Calculated properties

| Crystal | Space group | System | Functional | Remark | m_e* [m_0] |
|---|---|---|---|---|---|
| SiS2 | P21/c | - | PBE+D3 | - | 0.55 |
| ordered Mg0.5Zn0.5Te | P-4m2, tetragonal | - | RPBE | - | 0.13 |
| MoO3-II | P21/m | - | rev-vdW-DF2 | doubtful | 0.99 |
| ordered ZnSe0.2Te0.8 | I-4, tetragonal | - | GGA-PBEsol | - | 0.08 |
| zhangpeishanite (BaFCl) | - | - | WC | - | 0.57 |
| Nb4Co4Sn3Pb | P-43m | - | GGA-PBEsol | doubtful | 1.38 |
| MgTe | F-43m | - | WC | - | 0.16 |
| In2Al3P2As3 | Cm, monoclinic | - | PBE+D3(BJ) | - | 0.09 |
| InAlO3 | R3c, rhombohedral | - | mBJ | - | 0.37 |
| Li2Al2SiGe3O12 | P1 | - | GGA-PBE | - | 0.44 |
| Cs4RbF5 | C2/m | - | GGA-PBE | - | 0.43 |
| Pb3S2Se | P-3m1, trigonal | - | TPSS | doubtful: the gap is so narrow that the bands may be inverted | 0.12 |
| 3R-MoS2 | R3m, rhombohedral | 2D sheet, 3 layers | rev-vdW-DF2 | doubtful | 0.76 |
| YLuCl6 | C2, monoclinic | - | LDA (VWN) | doubtful | 1.16 |
| Mg2CdC3N6 | C2/m, monoclinic | - | DFT-LDA | - | 1.05 |
| SnGeS4 | I41/a | - | DFT-LDA | - | 0.18 |
| AlSe | C2/m, monoclinic | 2D sheet, 4 layers | r2SCAN+D4 | - | 0.37 |
| ordered Ge0.5Si0.5O2 | C222_1, orthorhombic | - | r²SCAN | - | 0.51 |
| H2CrO2 | Cmc21 | - | r²SCAN | not the ground state | 0.59 |
| ScCl3 | R-3 | sheet, 3 layers | PBE+D3(BJ) | - | 2.89 |
| Na3CuO2 | R-3c | - | PBE+U | - | 0.64 |
| Ba6SiGeO10 | I-42m, tetragonal | - | GGA-PBE | - | 0.54 |
| SnPtS4 | C2/m, monoclinic | 2D sheet, 1 layer | GLLB-SC | - | 0.55 |
| alpha-GeSe | - | 2D sheet, 2 layers | GGA-PBE | doubtful | 0.16 |
| K4Na4O2ICl3 | Amm2, orthorhombic | - | GGA-PBEsol | doubtful: it relaxed to a cell whose proportions differ from the given one's by over 8% | 0.40 |
| Li4Ta3NbO12 | R3, rhombohedral | - | DFT-LDA | doubtful | 1.10 |
| HfO2 | P4_2/nmc, tetragonal | - | GGA-PBE | - | 0.86 |
| SrPbLa4O8 | Amm2, orthorhombic | - | GGA-PBE | doubtful | 1.82 |
| BaS2 | C2/c | - | WC | - | 0.35 |
| HfSn2S5Se | Cm, monoclinic | - | PBE+D3(BJ) | - | 0.75 |
| Ag8SO3 | F-43m, cubic | - | GGA-PBE | - | 0.42 |
| ScAl2N3 | Cc, monoclinic | - | vdW-DF-cx | - | 0.86 |